{"formula": "La6As2SbBi2P", "sg": "C2/m", "xc": "BEEF-vdW", "remark": "doubtful: it includes the strain energy of another functional's geometry", "alloy formation enthalpy from the C2/m parent compounds La6As2SbBi3 and La6As2SbP3 [meV per atom]": 12.85}